Simulation summary

AlIn₂Cu₃O₆ (space group P-3m1), Cu_Al× center, cell size N_atoms = 48
functional: GGA-PBEsol
average displacement of first-nearest-neighbor atoms away from the defect site: 0.118 Å
largest host-atom relaxation distance: 0.126 Å